Computed values

r2SCAN+rVV10 gives a ferroelectric Pca2_1 Hf₀.₅Zr₀.₅O₂(001) film sandwiched between Ti-terminated TiN(111) electrodes under short-circuit conditions (8 cation planes thick, ordered alloy, rock-salt TiN strained to fit the film, abrupt single-domain model, polarization counted from cubic fluorite, with 1/2 O added for each outermost cation at its top interface, polarized toward the top interface, planes counted from the interface that the polarization points away from) (remark: not checked against measurements) an average cation charge from Bader analysis in cation layer 7 of 2.60 e and an average cation charge from Bader analysis in cation layer 8 of 2.22 e. r2SCAN+rVV10 gives F₂ adsorbed on OH-terminated amorphous Al₂O₃ (7.2 OH nm⁻²) (molecularly adsorbed at 0.90 per nm²) (remark: not checked against measurements; one small patch, and a learned potential made the glass; the surface is metastable, as it has a lower form; at best metastable, as a reacted form is lower in r2SCAN+rVV10) an adsorption energy (negative if bound) of -0.62 eV. r2SCAN predicts that O vacancy near the amorphous La₂O₃/amorphous SiO₂ interface (3.1 Å into the amorphous La2O3 from interface 1, total charge +1, reaction: H in the O vacancy → the vacancy + H on a nearby anion) (remark: one path at one site in one model; a lower spin state wasn't relaxed; not checked against measurements) has an energy barrier from the initial state to the transition state of 2.64 eV, an activation energy for the reverse reaction, Ea,r of 0.15 eV and a reaction energy (negative = exothermic) of 2.49 eV. transition-state theory on r2SCAN+rVV10 gives the reaction [C6H17N2Si]* + Ti(NMe2)4 → NMe2* + [C6H17N2Si]Ti(NMe2)3* (Ti(NMe2)4 = tetrakis(dimethylamido)titanium) at a full inhibitor layer of bis(dimethylamino)dimethylsilane (bound by SiMe2(NMe2)2 → SiC6H17N2* + ½ H2; 1.9 per nm²), less one molecule per cell, on bare Ru(0001) slab (1.57 nm² supercell, gas pressure 10 Pa) (remark: not checked against measurements; from a constrained structure, not a true saddle; the final products' energy is unknown; with estimated vibrations) a log10(r_net / s⁻¹) per site at 150 °C, competing reactions neglected of -22.4, a log10(r_net / s⁻¹) per site at 250 °C, competing reactions neglected of -19.4 and a log10(r_net / s⁻¹) per site at 350 °C, competing reactions neglected of -17.4. PBE0-D3(BJ)/SMD//B3LYP-D4 predicts that the aqueous cleavage of the Si-N bond of Si(NHSiH3)2(OH)-NHSiH3 (a cluster model of silicon nitride) by NH2OH (by its O) (1 M etchant, 3 more waters treated explicitly, associative channel) (remark: this method missed its lab check) has a Gibbs free energy of TS3 (Si-N bond cleavage) relative to the separated reactants at 25 °C of 47.9 kJ/mol and a ΔGPC relative to isolated reactants (T = 25 °C) of 3.4 kJ/mol. ωB97M-V//ωB97X-D3(BJ) predicts that the reaction MnOF(g) + e⁻ → MnO(g) + F⁻(g) (remark: not checked against measurements; spin-contaminated) has a thermochemical onset at 0 K of 1.60 eV. r2SCAN + a Boltzmann size-effect model predicts that Ca2MgPd2 (Immm) ((100) top surface, current in that plane and perpendicular to [010], single crystal with fully diffuse surfaces) (remark: not checked against measurements; its bulk resistivity comes from a calculation that missed its lab check) has a resistivity of a 5 nm wide square wire at 295 K of 31.1 μΩ·cm, a resistivity of a 10 nm wide square wire at 295 K of 20.3 μΩ·cm and a resistivity of a 20 nm wide square wire at 295 K of 14.5 μΩ·cm. CCSD(T)//ωB97X-D3(BJ) predicts that the gas-phase dissociative ionization e⁻ + GeH3(NHMe) → GeH2(NHMe)⁺ + H + 2 e⁻ (remark: not checked against measurements) has a thermochemical onset at 0 K of 9.98 eV. optB88-vdW//rev-vdW-DF2 gives the reaction Ni(PF3)4(g) + 6 SiH2I2(g) → NiSi2(s) + 4 SiHI3(g) + 4 PF3(g) + 4 H2(g) (remark: this method missed its lab check, putting depositions too far uphill) a ΔE_rxn (electronic) of 0.71 eV, a free energy of reaction, ΔGr, at 200 °C and a partial pressure of 1 bar for each gas of -2.60 eV, a free energy of reaction, ΔGr, at 300 °C and a partial pressure of 1 bar for each gas of -3.21 eV and a free energy of reaction, ΔGr, at 400 °C and a partial pressure of 1 bar for each gas of -3.82 eV. PBEsol ΔSCF on r2SCAN+rVV10 geometries predicts that a Si atom (in C3H9Si; bonded to 3 C, and to Ge of the surface) of the adsorbed product of the step Ge-H* + SiMe3(NMe2) → Ge-SiMe3* + HNMe2 on 2×1-reconstructed Ge(100) slab with both atoms of every dimer singly H-terminated (surface concentration Γ = 0.78 nm⁻²) (remark: its lab check passed, but had no case like this; the product may have lower forms) has a Si 2p3/2 binding energy (referenced to the vacuum level of the adsorbate-free surface, calibrated to one measured line) of 104.52 eV. LAK gives orthorhombic HfIrGe (Pnma, #62) (r²SCAN meta-GGA geometry, axes labelled c, a, b from longest to shortest) a ρ₀λ product along a (constant mean free path approximation) of 23.2 ×10⁻¹⁶ Ω m², a resistivity–mean free path product for transport along b, constant-λ approximation of 20.3 ×10⁻¹⁶ Ω m², a c-axis ρ₀λ figure of merit in the constant-mean-free-path approximation of 15.5 ×10⁻¹⁶ Ω m² and a ρλ product (constant mean free path, from the direction-averaged conductivity) of 19.2 ×10⁻¹⁶ Ω m². r2SCAN+rVV10 predicts that Si(100)-(2×1) with one NH₂ and one H on each dimer (NH₂ all on the same side of the row) and adsorbed AsH₃ (molecularly adsorbed at 0.85 per nm²) has a min. nonbonded d(As···H), As in adsorbate, H in surface of 2.93 Å and a largest Δd(As-H) on adsorption of 0.004 Å. transition-state theory on rev-vdW-DF2//r2SCAN+rVV10 predicts that the reaction N-H* + HfCl4 → N-HfCl3* + HCl at a full inhibitor layer of 1,2-ethanedithiol (bound by ethanedithiol + NH2* → C2H5S2* + NH3; 3.4 per nm²) on a-Si₃N₄ slab terminated by NH₂ (4.3 nm⁻²) and NH (4.3 nm⁻²) (1.16 nm² supercell, gas pressure 10 Pa) (remark: not checked against measurements; from a constrained structure, not a true saddle; its edge-sharing tetrahedra may be unusually reactive; one patch of a glass that a learned potential made; the reference layer relaxed to a lower form; the slab has a lower form; with estimated vibrations) has a log10 of the first-order rate constant for reaction of the adsorbed species, in s⁻¹, at 250 °C of -6.1. transition-state theory on r2SCAN+rVV10 (no better than guessing on published processes) predicts that the initial uptake of pentakis(dimethylamido)tantalum after the inhibitor acetylacetone (enol) (100 Pa; a layer with a one-molecule gap in each cell wherever it stays) on bare Cu(111) versus amorphous SiO2 with 4.1 OH per nm² (precursor at 10 Pa) (remark: this method missed its lab check on sticking probabilities; first steps on ideal surfaces, not a film's selectivity; one patch of a glass that a learned potential made; the slab has a lower form; this approach missed its lab check on selectivity; uptake on Cu(111) may be too high) has a log10 of the uptake rate ratio of Cu(111) to SiO₂ at 150 °C of -1.4, a log10 of the uptake rate ratio of Cu(111) to SiO₂ at 250 °C of -2.2 and a log10 of the uptake rate ratio of Cu(111) to SiO₂ at 350 °C of -2.7. HSE06 predicts that hydrogen in an interstitial position (Hᵢ) in zinc-blende ZnTe (minimum-energy configuration at every charge state) (remark: it may have changed its form; not checked against measurements) has a formation energy shift for q = +1 at EF = EV under -2% in-plane biaxial strain on (001), energetically preferred orientation of 152 meV. r2SCAN+rVV10 predicts that the reaction Ge2H5* → GeH2* + GeH3* (decomposition of an adsorbed fragment; the group's GeH3 moves to a surface Si atom that is two bonds from its site, and its Ge atom bonds to a surface Si atom that is bonded to its site) at the two atoms of one dimer (Si-Ge2H5 and Si-H) on otherwise bare Si₀.₅Ge₀.₅(001)-2×1 surface, biaxially strained by −2.0% to match the in-plane lattice of Si (2.36 nm² simulation cell) (remark: one random arrangement of the alloy; the saddle covers only part of the step) has a zero-point vibrational energy correction to the barrier height of -0.09 eV.